Within rSCAN, CaO6SrTi2 (I-42m, #121) (remark: doubtful: it includes the strain energy of another functional's geometry) is found to have an energy of mixing from CaTiO3 and SrTiO3 in the I4/mcm structure of 7.868 meV/atom.